First-principles data

PET-MAD-S 1.6 (machine-learned potential) gives the (101) facet of t-zirconium oxide (slab thickness = 5.9 Å) a surface energy γ of 1.22 J/m². As measured, ZrO2 (tetragonal, P42/nmc) has a mean surface energy of 0.9 J/m² (nanostructure, surface enthalpy, nanocrystalline samples, area from XRD crystallite size, oxide melt solution calorimetry).

DFT-PBE predicts that the (100) surface of GaAl2As3 (space group I-4m2) (6.0 Å film) (remark: doubtful: it includes the strain energy of another functional's geometry) has a surface energy γ of 0.70 J/m².

DFT-PBEsol predicts that the (010) facet of ordered Hf<sub>0.5</sub>Ti<sub>0.5</sub>Si<sub>2</sub> (space group Amm2, No. 38) (slab thickness = 7.2 Å) has a surface energy γ of 2.15 J/m².

DFT-r2SCAN gives the (11-20) facet of AlB<sub>2</sub>P<sub>2</sub>As (space group P3m1, No. 156) (slab thickness = 8.3 Å) (remark: doubtful: it includes the strain energy of another functional's geometry) a surface energy γ of 0.63 J/m².

DFT-PBE gives the (110) facet of ordered In<sub>0.5</sub>Ga<sub>0.5</sub>Se (space group P4/mmm, No. 123) (slab thickness = 5.8 Å) a surface energy γ of 0.13 J/m².

r2SCAN+SOC gives the (010) facet of ThWB<sub>4</sub> (space group Cmmm, No. 65) (slab thickness = 14.4 Å) (remark: doubtful: it includes the strain energy of another functional's geometry) a surface energy γ of 2.33 J/m².

DFT-PBEsol gives the (100) facet of Sr<sub>2</sub>CN<sub>2</sub>Cl<sub>2</sub> (space group C2/m, No. 12) (slab thickness = 9.5 Å) a surface energy γ of 0.72 J/m².

DFT-PBEsol predicts that the (001) facet of TiGe<sub>2</sub>O<sub>6</sub> (space group C2/c, No. 15) (slab thickness = 10.5 Å) has a surface energy γ of 1.17 J/m².

DFT-r2SCAN gives the (100) facet of AgCuAl<sub>2</sub> (space group Imm2, No. 44) (slab thickness = 5.8 Å) (remark: doubtful: it includes the strain energy of another functional's geometry) a surface energy γ of 0.97 J/m².

DFT-r2SCAN predicts that the (110) facet of Ru<sub>2</sub>FePb (space group Fm-3m, No. 225) (slab thickness = 8.8 Å) (remark: doubtful) has a surface energy γ of 1.56 J/m².

DFT-PBEsol predicts that the (110) facet of NbWC<sub>2</sub> (space group P4/mmm, No. 123) (slab thickness = 4.4 Å) has a surface energy γ of 1.57 J/m².

DFT-PBEsol gives the (001) facet of CrB-type scandium monosilicide (slab thickness = 7.3 Å) a surface energy γ of 1.61 J/m².

PET-OMAD-S+D3(BJ) (machine-learned potential) gives the (100) facet of Sr<sub>2</sub>MgB<sub>2</sub>S<sub>6</sub> (space group C2/m, No. 12) (slab thickness = 9.7 Å) a surface energy γ of 0.74 J/m².

PET-MAD-S 1.6 (machine-learned potential) predicts that the (11-20) facet of MgHgSeTe (space group P3m1, No. 156) (slab thickness = 4.4 Å) has a surface energy γ of 0.23 J/m².

DFT-PBE gives the (001) facet of zirconium diarsenide (space group Pnma, No. 62) (slab thickness = 4.5 Å) (remark: doubtful: it includes the strain energy of another functional's geometry) a surface energy γ of 1.00 J/m².

DFT-PBE predicts that the (10-10) facet of rubidium graphite (space group P6/mmm, No. 191) (slab thickness = 8.6 Å) has a surface energy γ of 2.46 J/m².

DFT (LDA) predicts that the (100) surface of Zr2PbSi (space group Pmn21) (8.0 Å film) (remark: doubtful: it includes the strain energy of another functional's geometry) has a surface energy γ of 1.62 J/m².

DFT-r2SCAN predicts that the (11-20) facet of BeZn<sub>2</sub>SSe<sub>2</sub> (space group P3m1, No. 156) (slab thickness = 7.6 Å) has a surface energy γ of 0.31 J/m².

DFT-r2SCAN gives the (110) facet of LiPd<sub>2</sub>Sn (space group Fm-3m, No. 225) (slab thickness = 6.6 Å) a surface energy γ of 0.98 J/m².

vdW-DF-cx gives the (111) facet of L12 Fe<sub>3</sub>Pt (space group Pm-3m, No. 221) (slab thickness = 4.3 Å) (remark: doubtful: it includes the strain energy of another functional's geometry) a surface energy γ of 2.65 J/m².

DFT (LDA) gives the (001) facet of ordered Hf<sub>0.5</sub>Ti<sub>0.5</sub>O<sub>2</sub> (space group P2<sub>1</sub>, No. 4) (slab thickness = 10.1 Å) (remark: doubtful: it includes the strain energy of another functional's geometry) a surface energy γ of 2.76 J/m².

DFT (LDA) gives the (100) facet of HfWO<sub>4</sub> (space group Cmmm, No. 65) (slab thickness = 10.1 Å) (remark: doubtful: it includes the strain energy of another functional's geometry) a surface energy γ of 1.43 J/m².

PET-OMAD-S (machine-learned potential) gives the (110) facet of KHg<sub>2</sub> (space group Imma, No. 74) (slab thickness = 8.6 Å) a surface energy γ of 0.31 J/m².

SevenNet-0 (machine-learned potential) gives the (001) surface of WGe2 (space group I4/mmm) (16.4 Å film) a surface energy γ of 0.10 J/m².

DFT-PBEsol predicts that the (010) facet of ZrNb<sub>3</sub> (space group Cmmm, No. 65) (slab thickness = 9.6 Å) has a surface energy γ of 1.97 J/m².

CHGNet 0.3.0 (machine-learned potential) predicts that the (110) facet of CoAl<sub>3</sub> (space group P4/mmm, No. 123) (slab thickness = 5.8 Å) has a surface energy γ of 0.96 J/m².

DFT-PBEsol gives the (100) facet of NbMo<sub>2</sub> (space group Fmmm, No. 69) (slab thickness = 4.8 Å) a surface energy γ of 3.38 J/m².

DFT-PBE gives the (110) surface of MgTiCu2 (space group P4/mmm) (4.4 Å film) a surface energy γ of 1.29 J/m².

DFT-PBE gives the (111) facet of L12 Ni<sub>3</sub>Ga (slab thickness = 4.1 Å) a surface energy γ of 1.62 J/m².

DFT-PBE gives the (010) facet of VPtNi (space group Imm2, No. 44) (slab thickness = 7.3 Å) a surface energy γ of 2.68 J/m².

DFT (LDA) gives the (001) surface of Na3SbS4 (space group I-43m) (17.8 Å film) (remark: doubtful: it includes the strain energy of another functional's geometry) a surface energy γ of 0.41 J/m².

DFT-r2SCAN predicts that the (001) facet of cadmium hafnate (space group C2/m, No. 12) (slab thickness = 7.1 Å) (remark: doubtful: it includes the strain energy of another functional's geometry) has a surface energy γ of 1.01 J/m².